Simulation summary

Compound, Case, Method, Remark, Result
reduced-density amorphous InGaZnO4 (ρ = 5.24 g cm⁻³), hydroxyl's O at interstitial H (charge +1), r²SCAN with a full core hole, such values missed their lab check; a learned potential made the glass; some sites aren't minima in HSE06; some sites include a lasting rearrangement of the glass, "O K-edge XAS centroid (528–548 eV, 1 eV broadening, calibrated to the measured ZnO peak), averaged over the 3 sites bonded to 1 Ga and 1 Zn 539.38 eV; O K-edge XAS centroid (528–548 eV, 1 eV broadening, calibrated to the measured ZnO peak), averaged over the 3 sites bonded to 2 In and 1 Zn 539.10 eV; O K-edge XAS centroid (528–548 eV, 1 eV broadening, calibrated to the measured ZnO peak), averaged over the 3 sites bonded to 1 In and 1 Ga 539.59 eV; O K-edge XAS centroid (528–548 eV, 1 eV broadening, calibrated to the measured ZnO peak), averaged over the 3 sites bonded to 1 In and 2 Zn 539.21 eV; E_onset(defect) − E_onset(defect-free) for the O K edge of the same atom, averaged over 16 sites 1.98 eV; O K-edge absorption onset shift relative to the same atom without the defect, minimum over 16 sites 1.29 eV"
amorphous In-Ga-Zn oxide (In:Ga:Zn = 4:1:1), hydroxyl's O at interstitial H (charge +1), r²SCAN with half a core hole, such values missed their lab check; a learned potential made the glass; some sites aren't minima in HSE06; some sites include a lasting rearrangement of the glass, "O K-edge XAS centroid (528–548 eV, 1 eV broadening, calibrated to the measured ZnO peak), averaged over the 5 sites bonded to 2 In and 1 Zn 539.96 eV; O K-edge XAS centroid (528–548 eV, 1 eV broadening, calibrated to the measured ZnO peak, averaged over the 5 O sites bonded to 3 In) 539.89 eV; E_onset(defect) − E_onset(defect-free) for the O K edge of the same atom, averaged over 16 sites 2.01 eV; O K-edge absorption onset shift relative to the same atom without the defect, minimum over 16 sites 1.11 eV; defect-induced shift of the O K-edge XAS onset for the same atom (highest of 16 sites) 2.50 eV; SD (1σ) of the shift in O K-edge XANES onset energy over 16 sites 0.41 eV"